When the reaction Ru(chd)* + O* → Ru(cyclo[CH2CHCHCHCHCH])* + OH* on Ru(10-11) (chd: 1,3-cyclohexadiene) is calculated with RPBE//rev-vdW-DF2 (remark: this method puts whole depositions too far uphill), the Δ_rE for separately adsorbed species is 0.25 eV.

When the reaction CH3OH* → CH3* + OH* on Mo(321) is calculated with rev-vdW-DF2 (remark: not checked against measurements), the Δ_rE for separately adsorbed species is -2.30 eV.